PBEsol+DMFT predicts that NiCu5 [P-3m1] has a largest lasting moment of a d shell in the paramagnet of 0.188 μB, a largest instantaneous moment of a d shell of 0.997 μB and a mass enhancement of the quasiparticles of 1.470. r2SCAN gives Co5Pt3Ge4 [Pm] an energy of formation of -0.16 eV per atom. r2SCAN predicts that Mn_Nb (3-fold site) in hexagonal perovskite Ba5Nb4O15 (1 in every 4 substituted) has a net spin moment of the cell of 2 μB and a largest spin moment on one atom of 1.816 μB. WC gives a (110) slab of ordered MgZr0.5Ti0.5 [P4mm] (6.3-Å-thick slab) (remark: doubtful: it includes the strain energy of another functional's geometry) a surface energy of 1.38 J/m². PET-OMat-S (machine-learned potential) gives Ta2C [Pnma] a shear modulus (Hill average) of 114.8 GPa, a Young's modulus (Hill average) of 298.2 GPa, a Poisson's ratio (Hill average) of 0.298, a longitudinal speed of sound in a polycrystal of 5.189 km/s, a transverse speed of sound in a polycrystal of 2.781 km/s and an elastic Debye temperature of 384.2 K. r²SCAN+D3(BJ) predicts that a freestanding sheet of InGaSSe2 [R3m] (2-layer slab) has a mean distance to the nearest neighbour of 2.429 Å, a height between the outermost atoms of 15.75 Å and a mean spacing of the layers of 9.486 Å. PET-OMat-S (machine-learned potential) gives a (110) slab of Y3Co2Ni [P4/mmm] (7.0-Å-thick slab) a surface energy of 1.20 J/m². HSE06 gives Co4InSn4Pb3 [Amm2] (remark: doubtful: it includes the strain energy of another functional's geometry) an energy of formation of 0.32 eV per atom. r2SCAN predicts that a (110) slab of MgHf2In3 [P4/mmm] (4.4-Å-thick slab) has a surface energy of 1.16 J/m². HSE06 predicts that a (001) slab of ScAu2Si [Cmcm] (13.9-Å-thick slab) has a work function of 4.76 eV. r²SCAN+rVV10 predicts that neutral Al_Mn in MnAu2Al [P63/mmc] (32-atom host supercell, chemical potentials taken from the elemental phases) has a defect formation energy of 0.23 eV. SevenNet-0+D3(BJ) (machine-learned potential) predicts that barium metastannate (BaSnO3) [Pnma] has an energy of formation of -2.23 eV per atom. r2SCAN predicts that Cu_Co (14-fold site) in Hf2ZrCo3 [P4/mmm] (1 in every 12 substituted) has a density of states within about 0.4 eV of the Fermi level of 0.527 states/eV per atom, a spin polarisation near the Fermi level of 48.94 %, a net spin moment of the cell of 9.796 μB and a largest spin moment on one atom of 1.473 μB. optB88-vdW gives Cs2Li4AsSb [Pmm2] a calculated widest gap near the Fermi level of 0.616 eV and a calculated gap between filled and empty levels of 0.616 eV. HSE06+D3(BJ) gives a neutral Sn-on-Pt antisite in SnPtS3Se [Cm] (36-atom cell, from the pure elements) (remark: doubtful: it includes the strain energy of another functional's geometry) a defect formation energy of -0.52 eV. HSE06 gives Bi substituting for Te (next to 5 Pb and 1 Sn) in Pb6SnTe7 [R-3] (1 in 14) (remark: doubtful: it includes the strain energy of another functional's geometry) a substitution energy of 1.62 eV. PET-OMAD-S (machine-learned potential) gives Nb substituting for W in WP2 [C2/m] (1 in 12) a substitution energy of -0.91 eV. G0W0+BSE gives a freestanding sheet of HgTeSe2 [C2/m] (1 monolayer) a binding energy of the lowest direct exciton of 0.779 eV and an energy of the lowest bright exciton of 2.464 eV. r2SCAN predicts that the (010) surface of Pb3CdSnTe5 [Cm] (6.7 Å film) has an ionization potential of 4.74 eV. SevenNet-l3i5 (machine-learned potential) gives the (11-20) surface of GaAl2BP4 [P3m1] (5.5 Å film) a surface energy of 0.48 J/m². PBEsol gives In_Ti (next to 9 Pd and 5 Ti) in Ti3Pd5 [P4/mmm] (dopant: In, 8.33%) a density of states within about 0.4 eV of the Fermi level of 0.675 states/eV per atom. HSE06 predicts that Zn7SSe6 [Imm2] has a calculated widest gap near the Fermi level of 2.484 eV and a calculated gap between filled and empty levels of 2.484 eV. vdW-DF2 gives a (110) slab of aluminum orthoniobate (AlNbO4) [I41md] (9.1-Å-thick slab) (remark: doubtful: it includes the strain energy of another functional's geometry) a surface energy of 0.95 J/m². r²SCAN+D3(BJ) predicts that a (100) slab of ordered GaAs0.8Sb0.2 [I-4m2] (6.1-Å-thick slab) (remark: doubtful: it includes the strain energy of another functional's geometry) has a surface energy of 0.84 J/m². MACE-MPA-0 (machine-learned potential) gives NaPrS2 [R-3m] a volume of 25.4 Å³ per atom. LDA predicts that Li_Cu in 3R-YCuO2 (1 in every 13 substituted) has a calculated widest gap near the Fermi level of 2.703 eV and a calculated gap between filled and empty levels of 2.703 eV. Measurements on undoped YCuO2 (phase not stated) find an optical gap of 3.5 eV. HSE06 gives a (001) slab of beta-TiCu4 (19.2-Å-thick slab) a density of states within about 0.2 eV of the Fermi level of 0.356 states/eV per atom. optB88-vdW gives Ca3PdGa3Ge2 [P31m] a density of states within about 0.4 eV of the Fermi level of 0.344 states/eV per atom. r2SCAN predicts that Rb3KC4O4 [Amm2] has a volume of 18.0 Å³ per atom. mBEEF gives a (100) slab of CdHg2ZnS4 [I-42m] (14.3-Å-thick slab) an electron affinity of 5.67 eV. r²SCAN+D3(BJ) predicts that the (010) surface of In2SnTeO8 [Cmmm] (3.5 Å film) has an ionization potential of 6.77 eV. vdW-DF-cx gives Sc substituting for Cu in Cu3N [Pm-3m] (1 in 24) (remark: doubtful: the moment doesn't fit the electron count, so bands are partly filled on this k-mesh) a net spin moment of the cell of 0.695 μB and a largest spin moment on one atom of 0.227 μB.